DFT results

Calculations on the selenium–vacancy complex (Se_Si–V_Si) in c-silicon (net spin 2 μB at charge 0 and 1 μB at charge -1) with r2SCAN (remark: the spin is unsure; one charge would lose its carrier to a band; from an extrapolated curve; such barriers missed their lab check, and real ones can be far lower) yield an electron capture barrier from Marcus theory (initial charge state 0) of 0.06 eV, a classical thermal barrier for hole capture from the 1D configuration-coordinate model, starting charge state -1 of 1.04 eV and a Marcus hole-capture barrier, q = -1 of 0.77 eV.